DFT results

[PW91] Na3Sn, (100) film, about 10 Å thick, with Cd for the outermost Na (remark: doubtful): density of electronic states g(E) within roughly 0.2 eV on either side of the Fermi level = 0.343 states/eV per atom